When AuTcSc2 (P4/mmm) is calculated with DFT-r2SCAN, the 300 K resistivity of 8-nm-wide square nanowires calculated with the r²SCAN functional is 17.9 micro-ohm cm.